| crystal | space group | system | theory | result | measured |
|---|---|---|---|---|---|
| tetragonal SrNi4Cu8 | I4/mmm | - | r2SCAN meta-GGA | mass density 8.23 g/cm^3; formation energy ΔE_cp relative to the most competing phases 53 meV atom⁻¹; cohesive energy 3.95 eV per atom; density of states at the Fermi energy 0.52 per eV per atom | - |
| trigonal RbK3(TeO3)2 | P-3 | - | r2SCAN meta-GGA | mass density 3.63 g/cm^3; formation energy ΔE_cp relative to the most competing phases 5 meV atom⁻¹; cohesive energy 3.70 eV per atom | - |
| BaHg12Cd11O24 | C2/m | - | r2SCAN meta-GGA | mass density 8.66 g/cm^3; formation energy ΔE_cp relative to the most competing phases 11 meV atom⁻¹; cohesive energy 2.74 eV per atom | - |
| β-BeO | - | - | r2SCAN meta-GGA | mass density 2.92 g/cm^3; formation energy ΔE_cp relative to the most competing phases 15 meV atom⁻¹; cohesive energy 6.28 eV per atom | density 2.69 g/cm³ (rutile, high-temperature form, above about 2050 C); BeO (P63mc): cohesive energy 6.073 eV per atom (heats of formation) |
| Ga4SnO8 | C2/m | - | r²SCAN+rVV10 | mass density 5.86 g/cm^3; formation energy ΔE_cp relative to the most competing phases 17 meV atom⁻¹; cohesive energy 5.04 eV per atom | - |
| tetragonal MoBe4Cd3Sn8P16 | I-4 | - | r2SCAN meta-GGA | mass density 4.43 g/cm^3; cohesive energy 3.40 eV per atom | - |
| orthorhombic W15Ru48Ir | Fmm2 | - | r2SCAN meta-GGA | mass density 14.44 g/cm^3; formation energy ΔE_cp relative to the most competing phases 3 meV atom⁻¹; cohesive energy 6.76 eV per atom; density of states at the Fermi energy 0.93 per eV per atom | - |
| Tl2B2Se7 | C2/c | - | r2SCAN meta-GGA | mass density 5.56 g/cm^3; formation energy ΔE_cp relative to the most competing phases -7 meV atom⁻¹; cohesive energy 3.40 eV per atom | - |
| tetragonal MgInAlTe4 | I-4 | - | r²SCAN+rVV10 | mass density 4.79 g/cm^3; formation energy ΔE_cp relative to the most competing phases -2 meV atom⁻¹; cohesive energy 3.25 eV per atom | - |
| Mo40B24S | P422 | no spin | r2SCAN meta-GGA | mass density 8.97 g/cm^3; cohesive energy 6.12 eV per atom; density of states at the Fermi energy 0.512 per eV per atom | - |
| tetragonal Ti5CoSb2 | I4/mcm | - | r2SCAN meta-GGA | mass density 6.50 g/cm^3; formation energy ΔE_cp relative to the most competing phases 40 meV atom⁻¹; cohesive energy 4.63 eV per atom; density of states at the Fermi energy 0.94 per eV per atom | - |
| orthorhombic MnCoP | Pnma | - | r2SCAN meta-GGA | mass density 7.10 g/cm^3; formation energy ΔE_cp relative to the most competing phases -103 meV atom⁻¹; cohesive energy 4.42 eV per atom; density of states at the Fermi energy 0.29 per eV per atom | - |
| BeB2C2 | Pmmn | - | r²SCAN+rVV10 | mass density 2.34 g/cm^3; formation energy ΔE_cp relative to the most competing phases 12 meV atom⁻¹; cohesive energy 6.53 eV per atom | - |
| W3B2 | Cmmm | - | r2SCAN meta-GGA | mass density 16.59 g/cm^3; cohesive energy 7.55 eV per atom; density of states at the Fermi energy 0.38 per eV per atom | - |
| B2 MgAg | Pm-3m | - | r2SCAN meta-GGA | mass density 6.09 g/cm^3; formation energy ΔE_cp relative to the most competing phases -29 meV atom⁻¹; cohesive energy 2.50 eV per atom; density of states at the Fermi energy 0.27 per eV per atom | density 6.089 g/cm³ (beta', single crystal, 150 K) |
| triclinic Hg15Cd16WO16Se16 | P1 | - | r2SCAN meta-GGA | mass density 7.79 g/cm^3; formation energy ΔE_cp relative to the most competing phases 224 meV atom⁻¹; cohesive energy 2.46 eV per atom; density of states at the Fermi energy 0.05 per eV per atom | - |
| orthorhombic TaPd2 | Immm | - | r2SCAN meta-GGA | mass density 14.03 g/cm^3; formation energy ΔE_cp relative to the most competing phases -11 meV atom⁻¹; cohesive energy 5.84 eV per atom; density of states at the Fermi energy 0.57 per eV per atom | - |
| Ca2LaSnN | P4/mmm | - | r²SCAN+rVV10 | mass density 4.82 g/cm^3; formation energy ΔE_cp relative to the most competing phases -87 meV atom⁻¹; cohesive energy 4.58 eV per atom; density of states at the Fermi energy 0.03 per eV per atom | - |
| orthorhombic Li4TiO4 | Cmcm | - | r2SCAN meta-GGA | mass density 2.61 g/cm^3; formation energy ΔE_cp relative to the most competing phases -5 meV atom⁻¹; cohesive energy 5.07 eV per atom | - |
| tetragonal In2Se2S | I41md | - | r2SCAN meta-GGA | mass density 4.09 g/cm^3; formation energy ΔE_cp relative to the most competing phases 53 meV atom⁻¹; cohesive energy 3.23 eV per atom | - |
| monoclinic BiSc31O32(O2)16 | Cm | - | r2SCAN meta-GGA | mass density 4.26 g/cm^3; formation energy ΔE_cp relative to the most competing phases 88 meV atom⁻¹; cohesive energy 6.28 eV per atom | - |
| GeSbSe | C2/m | - | r²SCAN+rVV10 | mass density 5.34 g/cm^3; formation energy ΔE_cp relative to the most competing phases 66 meV atom⁻¹; cohesive energy 3.28 eV per atom | - |
| orthorhombic Hf4CoN2 | Cmcm | - | r2SCAN meta-GGA | mass density 13.20 g/cm^3; formation energy ΔE_cp relative to the most competing phases -3 meV atom⁻¹; cohesive energy 6.95 eV per atom; density of states at the Fermi energy 0.36 per eV per atom | - |
| rhombohedral SnSi4Te4Se | R3m | - | vdW-DF-cx | mass density 5.47 g/cm^3; formation energy ΔE_cp relative to the most competing phases 181 meV atom⁻¹ | - |